Calculated properties

crystal	space group	system	theory	remark	result	measured
tetragonal Re3W4	I4mm	substitutional Ta on the W site (TaW) (site 2 of 4), dopant: Ta, 12.5%	vdW-DF-cx	-	DOS within ~0.4 eV of E_F 0.752 states/eV per atom	-
cubic InTi3N4	Pm-3m	neutral Ti-on-In antisite defect (TiIn), relative to the pure elements, supercell of 32 atoms	DFT (PBEsol)	-	defect formation enthalpy ΔH_f -6.40 eV	-
pyrite-type SnO2(001) surface	-	10.3 Å slab	DFT (PBEsol)	-	VBM depth below vacuum 7.42 eV	SnO2 (P42/mnm): ionisation energy = 7.9 eV (valence band maximum relative to vacuum)
rhombohedral Sb2SSeTe	R3m	2D sheet, 1 monolayer	PBE+D3	doubtful	VBM depth below vacuum 5.98 eV	-
LaB12	Fm-3m	(001) surface, 3.8 Å film	PBE+rVV10L	doubtful: it includes the strain energy of another functional's geometry	surface formation energy 3.41 J/m²	-
ordered GeS0.5Se0.5	-	2D sheet	DFT-LDA	-	VBM depth below vacuum 4.59 eV	-
monoclinic NiRuGeSi	P21	-	DFT (PBEsol)	-	K_0 203 GPa	-
rock salt TlCl	-	neutral Cl vacancy (VCl), calculated in a cell of 32 atoms	DFT (PBEsol)	doubtful: the k-mesh, or the interpolation on it, may be too coarse	mean outward relaxation of the nearest neighbours around the defect 0.039 angstrom; maximum host-atom displacement 0.043 angstrom	-
orthorhombic RuTiO4(100) surface	Cmmm	6.5 Å slab	DFT (PBE)	-	net spin moment 0.32 μ_B/atom	-
trigonal ordered In0.5Al0.5N	P3m1	-	PET-OMAD-S (machine-learned potential)	-	formation energy from the elements -0.65 eV/atom	-
CuClBr	Cm	sheet, 5 layers	PBE+D3(BJ)	-	mean nearest-neighbour distance 2.332 angstrom; z_max − z_min of the atomic positions 25.82 angstrom; mean interlayer distance 5.736 angstrom	-
orthorhombic NbVS4(100) surface	Cmmm	16.4 Å slab	DFT (PBE)	-	DOS within ~0.2 eV of E_F 0.731 states/eV per atom	-
monoclinic Ti5ZrN6(010) surface	C2/m	4.6 Å slab	DFT (PBE)	-	work function Φ 3.36 eV	-
3R-MoS2	R3m	sheet, 5 layers	HSE06@PBE	doubtful: the step to a band edge, which was taken from another method's bands, may not hold here	calculated min. direct gap 2.123 eV	-
orthorhombic ZnHgCdTe3	Imm2	-	r2SCAN meta-GGA	-	cell volume per atom 33.0 Å³ per atom	-
trigonal ZrSiC2	P3m1	neutral C vacancy (VC) (next to 4 Zr), relative to the pure elements, supercell of 32 atoms	r2SCAN meta-GGA	-	defect formation enthalpy ΔH_f 1.81 eV	-